1. BrCINPPb₂ (Pm): HLE17 directionally averaged hole effective mass (harmonic mean) 0.982 mₑ
2. C₃MoTa₃W₂ (P3m1): DFT-r2SCAN average volume per atom 13.1 Å³ per atom